TASK gives orthorhombic BeCdSe2 [#31] a calculated lowest direct bandgap of 2.874 eV. HSE06 gives GaAlB2P4 [Amm2] (on the lattice of GaAlB2As4) a calculated lowest direct bandgap of 1.803 eV. HSE06 gives Cs2LiSb [F-43m] a calculated lowest direct bandgap of 1.536 eV. When unstrained C (diamond, Fd-3m) is measured, the smallest direct gap is 7.02 eV (single crystal, 295 K, reflectance). GFN1-xTB (tight binding) gives cubic C [#227] (-3% biaxial strain in the (110) plane) a calculated lowest direct bandgap of 5.661 eV.